Computed values

With HSE06 + SOC, we obtain for CB electrons in K2Mg(H2P2O7)2·2H2O in P-1, no. 2 a Seebeck coefficient at 900 K (doping 1e+18 per cm³) of -553 μV/K, a Seebeck coefficient at 900 K (doping 1e+19 per cm³) of -356 μV/K and a Seebeck coefficient at 900 K (doping 1e+20 per cm³) of -171 μV/K.

With HSE06 + SOC, we obtain for holes in La2YSbO7 in Imma a Seebeck coefficient at 900 K (doping 1e+18 per cm³) of 705 μV/K, a Seebeck coefficient at 900 K (doping 1e+19 per cm³) of 506 μV/K, a Seebeck coefficient at 900 K (doping 1e+20 per cm³) of 310 μV/K and a Seebeck coefficient at 900 K (doping 1e+21 per cm³) of 128 μV/K.

Calculations on CB electrons in YbClF in P4/nmm, no. 129 with HSE06 + SOC yield a Seebeck coefficient at 900 K (doping 1e+18 per cm³) of -564 μV/K, a Seebeck coefficient at 900 K (doping 1e+19 per cm³) of -368 μV/K and a Seebeck coefficient at 900 K (doping 1e+20 per cm³) of -186 μV/K.

Calculations on CB electrons in SrGaSbO5 in C2/c, no. 15 with HSE06 + SOC yield a Seebeck coefficient at 900 K (doping 1e+18 per cm³) of -501 μV/K, a Seebeck coefficient at 900 K (doping 1e+19 per cm³) of -305 μV/K and a Seebeck coefficient at 900 K (doping 1e+20 per cm³) of -130 μV/K.

With HSE06 + SOC, we obtain for holes in In3GaF6 in Fmmm a Seebeck coefficient at 900 K (doping 1e+18 per cm³) of 688 μV/K, a Seebeck coefficient at 900 K (doping 1e+19 per cm³) of 490 μV/K, a Seebeck coefficient at 900 K (doping 1e+20 per cm³) of 294 μV/K and a Seebeck coefficient at 900 K (doping 1e+21 per cm³) of 123 μV/K.

With r²SCAN + SOC, we obtain for CB electrons in Li2NbO3 in C2/m, no. 12 (remark: The undoped crystal's own electrons and holes change the coefficient by 10 μV/K or more up to 10¹⁸ per cm³ at 600 K and up to 10¹⁹ at 900 K, and the second set's often at heavier doping and lower temperature too. Those values hang on the gap, and on giving electrons and holes the same relaxation time. r2SCAN usually makes a gap too narrow. HSE06 gives these bands a gap of 1.64 eV) a Seebeck coefficient at 900 K (doping 1e+18 per cm³) of -59 μV/K, a Seebeck coefficient at 900 K (doping 1e+19 per cm³) of -334 μV/K, a Seebeck coefficient at 900 K (doping 1e+20 per cm³) of -368 μV/K and a Seebeck coefficient at 900 K (doping 1e+21 per cm³) of -177 μV/K.

With HSE06 + SOC, we obtain for holes in the valence band of Cs3CdH5 in I4/mcm, no. 140 a Seebeck coefficient at 900 K (doping 1e+18 per cm³) of 620 μV/K, a Seebeck coefficient at 900 K (doping 1e+19 per cm³) of 422 μV/K, a Seebeck coefficient at 900 K (doping 1e+20 per cm³) of 232 μV/K and a Seebeck coefficient at 900 K (doping 1e+21 per cm³) of 74 μV/K.

Calculations on holes in the valence band of CdAlBiTe in R3m, no. 160 with HSE06 + SOC yield a Seebeck coefficient at 900 K (doping 1e+18 per cm³) of -31 μV/K, a Seebeck coefficient at 900 K (doping 1e+19 per cm³) of 188 μV/K and a Seebeck coefficient at 900 K (doping 1e+20 per cm³) of 144 μV/K.

Calculations on holes in the valence band of KBe2B3O7 in C2/c, no. 15 with HSE06 + SOC yield a Seebeck coefficient at 900 K (doping 1e+18 per cm³) of 834 μV/K, a Seebeck coefficient at 900 K (doping 1e+19 per cm³) of 635 μV/K, a Seebeck coefficient at 900 K (doping 1e+20 per cm³) of 437 μV/K and a Seebeck coefficient at 900 K (doping 1e+21 per cm³) of 240 μV/K.

Calculations on holes in skutterudite IrP3 in Im-3 with r²SCAN + SOC (remark: The undoped crystal's own electrons and holes change the coefficient by 10 μV/K or more up to 10¹⁸ per cm³ at 600 K and up to 10¹⁹ at 900 K, and the second set's often at heavier doping and lower temperature too. Those values hang on the gap, and on giving electrons and holes the same relaxation time. r2SCAN usually makes a gap too narrow. HSE06 gives these bands a gap of 0.78 eV) yield a Seebeck coefficient at 900 K (doping 1e+18 per cm³) of 136 μV/K, a Seebeck coefficient at 900 K (doping 1e+19 per cm³) of 161 μV/K and a Seebeck coefficient at 900 K (doping 1e+20 per cm³) of 80 μV/K.

With r²SCAN + SOC, we obtain for holes in the valence band of LuAsSe in Pnma, no. 62 (remark: The undoped crystal's own electrons and holes change the coefficient by 10 μV/K or more up to 10¹⁹ per cm³ at 300 K, up to 10²⁰ at 600 K and up to 10²⁰ at 900 K, and the second set's often at heavier doping and lower temperature too. Those values, of which some even have their sign reversed, hang on the gap, and on giving electrons and holes the same relaxation time. r2SCAN usually makes a gap too narrow) a Seebeck coefficient at 900 K (doping 1e+18 per cm³) of -107 μV/K, a Seebeck coefficient at 900 K (doping 1e+19 per cm³) of -99 μV/K, a Seebeck coefficient at 900 K (doping 1e+20 per cm³) of -9 μV/K and a Seebeck coefficient at 900 K (doping 1e+21 per cm³) of 109 μV/K.

Calculations on electrons in BaCa6O(PO4)4 in R-3m with r²SCAN + SOC yield a Seebeck coefficient at 900 K (doping 1e+18 per cm³) of -577 μV/K, a Seebeck coefficient at 900 K (doping 1e+19 per cm³) of -380 μV/K, a Seebeck coefficient at 900 K (doping 1e+20 per cm³) of -191 μV/K and a Seebeck coefficient at 900 K (doping 1e+21 per cm³) of -47 μV/K.

With HSE06 + SOC, we obtain for CB electrons in Sr5CaSe6 in C2/m, no. 12 a Seebeck coefficient at 900 K (doping 1e+18 per cm³) of -627 μV/K, a Seebeck coefficient at 900 K (doping 1e+19 per cm³) of -429 μV/K, a Seebeck coefficient at 900 K (doping 1e+20 per cm³) of -236 μV/K and a Seebeck coefficient at 900 K (doping 1e+21 per cm³) of -79 μV/K.

With r²SCAN + SOC, we obtain for CB electrons in AgCuCdSnSe4 in I-4, no. 82 (remark: The undoped crystal's own electrons and holes change the coefficient by 10 μV/K or more up to 10¹⁸ per cm³ at 300 K, up to 10¹⁹ at 600 K and up to 10¹⁹ at 900 K, and the second set's often at heavier doping and lower temperature too. Those values hang on the gap, and on giving electrons and holes the same relaxation time. r2SCAN usually makes a gap too narrow. HSE06 gives these bands a gap of 0.56 eV) a Seebeck coefficient at 900 K (doping 1e+18 per cm³) of -66 μV/K, a Seebeck coefficient at 900 K (doping 1e+19 per cm³) of -91 μV/K and a Seebeck coefficient at 900 K (doping 1e+20 per cm³) of -119 μV/K.

Calculations on holes in the valence band of MgBeSi2P4 in I-4, no. 82 with r²SCAN + SOC yield a Seebeck coefficient at 900 K (doping 1e+18 per cm³) of 768 μV/K, a Seebeck coefficient at 900 K (doping 1e+19 per cm³) of 570 μV/K, a Seebeck coefficient at 900 K (doping 1e+20 per cm³) of 373 μV/K and a Seebeck coefficient at 900 K (doping 1e+21 per cm³) of 187 μV/K.

With r²SCAN + SOC, we obtain for holes in the valence band of LaMoO5 in P21/c, no. 14 (remark: The holes are so heavy that they may hop rather than move in bands, which the calculation assumes) a Seebeck coefficient at 900 K (doping 1e+18 per cm³) of 782 μV/K, a Seebeck coefficient at 900 K (doping 1e+19 per cm³) of 584 μV/K, a Seebeck coefficient at 900 K (doping 1e+20 per cm³) of 385 μV/K and a Seebeck coefficient at 900 K (doping 1e+21 per cm³) of 177 μV/K.